Formula & Symmetry & Theory & E$_{f}$ [eV/atom] & expt. \\
\hline
PrFe2Ge2 & I4/mmm & r2SCAN & -0.44 & - \\
tetragonal CuTiSc & P4/nmm & r2SCAN & -0.10 & - \\
tetragonal GaNbAu$_{2}$ & P4/mmm & r2SCAN & -0.12 & - \\
rhombohedral ordered NaSn$_{0.5}$Ge$_{0.5}$Cl$_{3}$ & R3 & r2SCAN+rVV10 & -1.48 & - \\
trigonal VNpTlCl$_{6}$ & P$\bar{3}$1c & r2SCAN+U+rVV10 & -1.82 & - \\
orthorhombic Ca$_{2}$CsCl$_{5}$ & Immm & r2SCAN+rVV10 & -2.71 & - \\
tetragonal Cu$_{4}$MgY$_{5}$ & P4/mmm & r2SCAN & -0.19 & - \\
tetragonal TcTl$_{2}$Br$_{5}$Cl & I4mm & r2SCAN+rVV10 & -0.88 & - \\
Mg2Zr3Pd3 & P63/mcm & r2SCAN & -0.56 & - \\
orthorhombic W$_{3}$Ta & Cmmm & r2SCAN & -0.06 & - \\
tetragonal Rh$_{5}$Ti$_{4}$Sc & P4/mmm & r2SCAN & -0.84 & - \\
Ti4Fe3Pd & P4/mmm & r2SCAN & -0.28 & - \\
tetragonal CrMo$_{2}$B$_{2}$ & P4/mbm & r2SCAN & -0.43 & - \\
hexagonal Mn$_{6}$NbGe$_{6}$ & P6/mmm & r2SCAN & -0.19 & - \\
triclinic C$_{7}$H$_{5}$CuN$_{5}$O$_{3}$ & P$\bar{1}$ & r2SCAN+rVV10 & -0.21 & - \\
orthorhombic Cs$_{2}$RuO$_{4}$ (cesium ruthenate(VI)) & Pnma & r2SCAN & -1.50 & - \\
orthorhombic Li$_{4}$Br$_{3}$F & Pmn2$_{1}$ & r2SCAN & -2.05 & - \\
zirconolite (Ti$_{2}$ZrCaO$_{7}$) & C2/c & r2SCAN & -3.50 & formation enthalpy = -3713.8 kJ/mol (zirconolite, 298.15 K, oxide melt solution calorimetry) \\
orthorhombic CuRaO$_{2}$ & Cmcm & r2SCAN & -1.75 & - \\
orthorhombic AlMgRbF$_{6}$ & Imma & r2SCAN & -3.73 & - \\
Tl5Sn3Br12 & P-62m & r2SCAN+rVV10 & -0.86 & - \\
Au7Ga & Fm-3m & r2SCAN & -0.02 & - \\
monoclinic PuTl$_{3}$Sb$_{2}$Te$_{6}$ & C2/m & r2SCAN+rVV10 & -0.50 & - \\
monoclinic ordered Rb$_{0.5}$K$_{1.5}$CuAs & Pm & r2SCAN+rVV10 & -0.43 & - \\
tetragonal Zn$_{8}$Ir$_{4}$Ca & I4/mmm & r2SCAN & -0.36 & - \\
Sc3Ni6In2 & Im-3m & r2SCAN & -0.39 & - \\
Ba4Cu3SnO9 & Pm-3n & r2SCAN & -2.01 & - \\
C20H20AsF6O4S8 & P-1 & r2SCAN+rVV10 & -0.37 & - \\
orthorhombic GaPt$_{5}$Mg$_{6}$ & Immm & r2SCAN & -0.78 & - \\
tetragonal IrCoMn$_{4}$Si$_{2}$ & P$\bar{4}$m2 & r2SCAN & -0.36 & - \\
BaMnTcO6 & P312 & r2SCAN+U & -2.15 & - \\
orthorhombic Fe$_{5}$O$_{4}$F$_{8}$ & Cmmm & r2SCAN+U & -2.18 & - \\